r2SCAN run on scandium monotelluride (110) surface (space group P4/nmm, No. 129), 8.4 Å slab finished: calculated VBM–CBM gap = 0.00 eV